First-principles data

We ran PET-MAD, on structures that it relaxed and DFT didn't on the (100) surface plane of ThOSe (thorium oxyselenide) (P4/nmm) (remark: on (100), with the saddle 0.92 eV below the gas) and found that its dissociative adsorption barrier of gas-phase H₂O (MLIP, on MLIP-relaxed structures) is 0.00 eV.
We ran PET-MAD (on structures that it relaxed, not DFT) on Ni₃CoB₄ (211) (Amm2) and found that its dissociative adsorption barrier of gas-phase H₂O (MLIP, on MLIP-relaxed structures) is 0.30 eV and its H₂O dissociation barrier from the adsorbed state, with energies and relaxed structures from a machine-learned interatomic potential is 0.79 eV.
We ran PET-MAD (on structures that it relaxed, not DFT) on the (100) surface of Pt5Au (P4/mmm) and found that its dissociative adsorption barrier of gas-phase H₂O (MLIP, on MLIP-relaxed structures) is 0.05 eV and its H₂O dissociation barrier from the adsorbed state, with energies and relaxed structures from a machine-learned interatomic potential is 0.70 eV.
We ran PET-MAD, on structures that it relaxed and DFT didn't on CoCuO₂ delafossite (011̄2) (remark: on (01−12), with the saddle 0.62 eV below the gas) and found that its dissociative adsorption barrier of gas-phase H₂O (MLIP, on MLIP-relaxed structures) is 0.00 eV.
When Pt₈NbTi (0001) (R3̄m) is calculated with PET-MAD, on structures that it relaxed and DFT didn't (remark: on (0001), nearest to Pt), the dissociative adsorption barrier of gas-phase H₂O (MLIP, on MLIP-relaxed structures) is 0.56 eV, the H₂O dissociation barrier from the adsorbed state, with energies and relaxed structures from a machine-learned interatomic potential is 0.96 eV, the transition-state energy for H₂O dissociation (MLIP energies and geometries) is 0.56 eV and the MLIP energy of adjacent coadsorbed H₂O fragments (MLIP-relaxed structures) is 0.51 eV.
We ran PET-MAD (on structures that it relaxed, not DFT) on the (210) surface of MgNiP (Pnma) and found that its dissociative adsorption barrier of gas-phase H₂O (MLIP, on MLIP-relaxed structures) is 0.00 eV and its H₂O dissociation barrier from the adsorbed state, with energies and relaxed structures from a machine-learned interatomic potential is 0.65 eV.